At the SevenNet-l3i5 (machine-learned potential) level, Sc3NiZn2 (P4/mmm) shows a volume of 17.8 Å³ per atom.